Computed values

HSE06 run on MgCd2Zn3S6 in P3m1, under biaxial strain of +2% in the (11-20) plane finished: a = 4.008 Å, c = 19.96 Å, ρ = 3.883 g/cc, average nearest-neighbor distance = 2.424 Å, shortest S nearest-neighbour distance = 2.367 Å, longest center-to-vertex distance in the S coordination polyhedron = 2.567 Å